Calculated properties

When an F atom (in BF2; bonded to B, and to Hf of the surface) of reacted BF3 (split into BF2 (on Hf and O) and F (on Hf)) on clean monoclinic HfO₂(001) surface (coverage 0.95 per nm²) is calculated with r²SCAN on r²SCAN+rVV10 geometries (remark: the surface is metastable, as it has a lower form; other products may be lower), the ground-state q_Bader(F) is -0.81 e, the atoms-in-molecules (AIM) charge on F with the core vacancy present and its charge counted is -0.03 e and the core-hole-induced increase in the adsorbate's Bader electron count (overestimates CT) is 0.21.
When the reaction SiIOCH(CH3)2* → CH3CH(CH3)O* + SiI* on Si-terminated C49-TiSi2(021) (axes a < c < b) is calculated with r²SCAN+rVV10//rev-vdW-DF2 (remark: not checked against measurements), the ΔE of reaction with adsorbates at infinite separation is -0.73 eV.
When zinc at the aluminum position paired with an oxygen vacancy in α-Al₂O₃ (charge +2, spin 1/2, about C1 symmetry, nucleus: O with 3 Al at 1.84 to 2.03 Å and 1 Zn at 2.01 Å, 2.55 Å from the atom with the most spin) is calculated with PBEsol on HSE06 geometries, the isotropic ¹⁷O HFCC is -18.1 MHz, the ¹⁷O dipolar hyperfine coupling T (A∥ = a_iso + 2T) is -23.0 MHz and the Voronoi spin population of the atom is 0.141 electrons.
When the reaction Ru(CH2CHCH2)2(cod)* → Ru(CH2CHCH2)(CH2CCH2)(cod)* + H* on Ru(0001) precovered with 7.5 O per nm² (1.59 nm² cell, cod: 1,5-cyclooctadiene) is calculated with optB88-vdW//rev-vdW-DF2 (remark: the same calculation in rev-vdW-DF2 missed its lab check on clean surfaces' barriers; any barrier to entering the layer is left out), the transition-state energy referenced to the vapor-phase reactant is -0.54 eV.
We ran TASK on F on N's site with added H near the interface of Al2O3 on GaN(0001) (6.2 Å into the GaN from interface 1, the Ga face, (0001), of GaN against Al2O3) (remark: one site in one model; one charge is only metastable; its depth differs with its charge; the same calculation in HSE06 missed its lab check) and found that its energy of the +2/+1 transition level relative to the valence-band edge of GaN is -0.56 eV.
When the band of the symmetric Si-O stretch of O bonded to two Si (mixed with the Si-C stretch of CH2 bonded to C and Si; the lower in wavenumber of 2 such; one mode per cell) at the reacting site after the step O-H* + O-Si(nPr)Cl2* → (O)2Si(nPr)Cl* + HCl (earlier: Si(nPr)Cl3 binds at O-H and loses Cl as HCl) on amorphous SiO2 with 4.1 OH per nm² (1.5 nm² cell) is calculated with r²SCAN+rVV10 (remark: one small patch, and a learned potential made the glass; the product may have lower forms), the ⟨d⟩ of the stretching bonds is 1.645 angstrom and the Cartesian interatomic force constant along the bond is 22.7 eV/Å².
When nitrogen at the carbon position paired with a silicon-on-carbon antisite in 4H-SiC (P6₃mc, #186) (4H polytype, charge -1, Cs symmetry) is calculated with RPBE at r²SCAN's lattice (remark: the structure may be metastable in r2SCAN; may depend on the cell's size and k-points), the average distance between the defect N atom and 2 neighboring Si atoms is 1.814 angstrom.
When the reaction N-H* + BCl3 → N-BCl2* + HCl (first ligand exchange) on TiN(111), with a full layer of NH in the places of the next N (0.93 nm² cell) is calculated with r²SCAN+rVV10 (remark: not checked against measurements), the net reaction energy including product desorption, from separated reactants to separated products is -0.81 eV, the energy change from separated reactants to products still adsorbed on the surface is -1.14 eV and the desorption energy of the gas-phase product is 0.33 eV.
When an O atom (bonded to 3 Ga; 3.83 Å from the defect) at interstitial H (charge -1; as H on metal; nearest metals Ga at 1.6 Å, Ga at 1.8 Å, Ga at 3.3 Å, Ga at 3.3 Å and Ga at 3.4 Å) in amorphous Ga2O3 is calculated with r²SCAN (remark: not checked against measurements; a learned potential made the glass; usually not the lowest form at this charge; without the cell's charged background, about 0.2 eV higher per unit of positive charge; with the core hole its sign may differ), the initial-state ΔBE(O 1s) vs. the O mean in the defect-free film is 0.36 eV and the initial-state O 1s core-level binding energy shift relative to the same atom in the defect-free structure is -0.11 eV.
We ran r²SCAN on an O atom (bonded to 2 In and 1 Zn; to 2 In and 2 Zn without the defect; 1.57 Å from the defect) at interstitial H (charge -1; as a hydroxyl; nearest metals Zn at 2.6 Å, In at 2.6 Å, In at 2.9 Å, In at 2.9 Å and In at 3.0 Å) in a-InGaZnO (In:Ga:Zn = 2:1:2) (remark: not checked against measurements; a learned potential made the glass; it may ionize in a larger cell; metals trap two of the electrons, and in HSE06 such forms are almost never as stable as charge +1; without the cell's charged background, about 0.2 eV higher per unit of positive charge; with the core hole its sign may differ) and found that its initial-state ΔBE(O 1s) vs. the O mean in the defect-free film is -0.72 eV and its initial-state O 1s core-level binding energy shift relative to the same atom in the defect-free structure is -0.52 eV.
We ran r²SCAN+rVV10 on cubic rocksalt (B1) AlN with gallium and lanthanum substituting 4.17% and 4.17% of the cations, respectively (stress-free, one quasi-random Al44Ga2La2N48 cell) and found that its average Bader charge per Al atom is 2.53 e, its average Bader charge per La atom is 1.76 e, its average Bader charge per Ga atom is 1.76 e and its average Bader charge per N atom is -2.47 e.
We ran ωB97M(2) with measured sublimation enthalpies on the reaction of MoF₅ vapor with 5 equiv of Al(CH₃)₃ gas yielding solid molybdenum, 5 equiv of Al(CH₃)₂F gas and 5/2 equiv of C₂H₆ gas (remark: the same calculation in ωB97M-V missed its lab check) and found that its ΔH_rxn(298 K) is -8.88 eV.